Simulation summary

WMoS2Se2 (space group Pmn21), Cr substituting for W, 1 in 4 by r2SCAN+rVV10 => substitution energy 0.8 eV
cubic FrRbMnF6(110) surface (space group No. 216), 9.4 Å film by DFT (r2SCAN) => maximum local spin moment 2.569 μ_B
Co8P8Te5Se3 (space group P1) by hybrid DFT (HSE06) => mean Te–neighbor distance (4 nearest neighbors) 2.501 Å
AlB2-type uranium diboride, La incorporated on the U sublattice, 1 in 12 by PBEsol+SOC => substitution energy 2.0 eV
Ir2CoGe4, (110)-oriented slab, about 10 Å thick (on the ordered crystal's own axes) by hybrid DFT (HSE06) => DOS near E_F (about ±0.2 eV) 0.382 states/eV per atom
orthorhombic Ta5Pt(100) surface (space group No. 65), 10.0 Å film by DFT (r2SCAN) => DOS near E_F (about ±0.2 eV) 0.920 states/eV per atom
Hf4O (space group Fdd2) by hybrid DFT (HSE06) => theoretical band-gap energy 0.0 eV
monoclinic Sn4AsSeS2 (space group No. 10) by DFT (r2SCAN) => DOS near E_F (about ±0.4 eV) 0.341 states/eV per atom
orthorhombic MgSiN2 (space group Pna21), Lu substituting for Mg, 1 in 8 by r2SCAN+rVV10 => total magnetization of the cell 1 μ_B, maximum local spin moment 0.152 μ_B
monoclinic Zn2Y3InGe2N8 (space group No. 5) by DFT (r2SCAN) => strong-absorption onset (α = 10 μm⁻¹) 3.144 eV, spectral reflectance at 589 nm 22.50 %, refractive index at 589 nm 2.799, k (589 nm) 0.116, refractive index at 193 nm 2.155, k (193 nm) 1.475
tetragonal MgNb2Rh3(110) surface (space group No. 123), 8.3 Å film by HISS => theoretical band-gap energy 0.0 eV
trigonal TaMo5(11-20) surface (space group No. 164), 4.5 Å film by DFT-PBEsol => E_surf 3.1 J m-2
orthorhombic Au3In2Bi(010) surface (space group No. 63), 7.7 Å film by GAM => theoretical band-gap energy 0.0 eV
hexagonal K3N (potassium nitride) (space group No. 193), P incorporated on the N sublattice, 1 in 6 by DFT-PBEsol => substitution energy -1.8 eV
LiMnPO5 (space group P-1), Ge substituting for P, 1 in 4 by hybrid DFT (HSE06) => a-axis length 5.131 Å, b-axis length 5.236 Å, lattice parameter c 6.937 Å, average bond length at the dopant site (4 nearest neighbors) 1.740 Å, volume change per atom 2.955 %
monoclinic CaMgO4 (space group No. 14) by SevenNet-l3i5 (machine-learned potential) => VRH shear modulus G 39.51 GPa, polycrystalline Young's modulus (Hill) 103.6 GPa, highest Gamma-point phonon wavenumber of the calculated cell 942.5 1/cm, ΔE_mix vs. Pa-3 MgO2 and Pa-3 CaO2 5.573 meV atom⁻¹, VRH Poisson's ratio 0.311, longitudinal sound velocity v_l (polycrystalline) 6.808 km s⁻¹
monoclinic MgMn2Cl6 (space group No. 12), 2D form, 2 layers by rVV10 (remark: not the ground state) => maximum local spin moment 4.490 μ_B
tetragonal V2CuAl (space group No. 123) by DFT (r2SCAN) => a-axis length 3.544 Å, lattice parameter c 4.161 Å
orthorhombic LaIr2SnSb (space group No. 67) by hybrid DFT (HSE06) => DOS near E_F (about ±0.4 eV) 0.407 states/eV per atom
hexagonal Y6PtIn2 (space group No. 189), neutral O interstitial defect, 27-atom cell by hybrid DFT (HSE06) => DOS near E_F (about ±0.4 eV) 0.840 states/eV per atom
rhombohedral MnNi3Se6 (space group No. 148) by DFT-PBEsol => mean atomic volume 17 Å³/atom
In5Ga2As2Sb5 (space group R3m), neutral Sb vacancy (site 1 of 5), 42-atom cell by DFT-PBEsol (remark: doubtful: it relaxed to a cell whose proportions differ from the given one's by over 8%) => DOS near E_F (about ±0.4 eV) 0.138 states/eV per atom
monoclinic La4FeNiO8 (space group No. 12) by DFT (r2SCAN) => magnetic moment per atom 0.3 μB/atom
monoclinic Ta2NbW3C6 (space group No. 8), neutral W vacancy defect (site 3 of 3), 24-atom cell, from the pure elements by GAM (remark: doubtful: it includes the strain energy of another functional's geometry) => E_f 4.4 eV
orthorhombic PdCu2Se4 (space group No. 74), neutral Se vacancy defect (next to 2 Cu and 2 Pd), 28-atom cell, from the pure elements by hybrid DFT (HSE06) (remark: doubtful: it includes the strain energy of another functional's geometry) => E_f 0.2 eV
tetragonal TaRuRh2 (space group No. 123), Ir incorporated on the Ru sublattice, 1 in 8 by r2SCAN+SOC => DOS near E_F (about ±0.4 eV) 0.700 states/eV per atom
AuO (space group P21/c), (110) surface, 14.0 Å film by SCAN+rVV10 (remark: doubtful: it includes the strain energy of another functional's geometry) => E_surf 1.3 J m-2
orthorhombic V3WMn4 (space group No. 47), neutral Mn antisite on the vanadium site (14-fold site), 32-atom cell, from the pure elements by optB88-vdW (remark: doubtful: it includes the strain energy of another functional's geometry) => E_f 0.7 eV
TiWRu3Co3 (space group P-4m2), neutral Ru-on-Ti antisite, 32-atom cell by DFT (r2SCAN) => DOS near E_F (about ±0.4 eV) 0.974 states/eV per atom
monoclinic Ag2HgSiS2Se2 (space group No. 5), Te incorporated on the Se sublattice, 1 in 8 by r2SCAN+D3(BJ) (remark: doubtful: it includes the strain energy of another functional's geometry) => substitution energy 0.5 eV
SnMoSe4, Cl incorporated on the Se sublattice (next to 2 Mo and 1 Sn) in a sheet, 1 in 24 by DFT (r2SCAN) => substitution energy -0.9 eV
AgInTeSe (space group P21) by DFT (LDA) (remark: doubtful: it includes the strain energy of another functional's geometry) => formation energy from the elements -0.1 eV/atom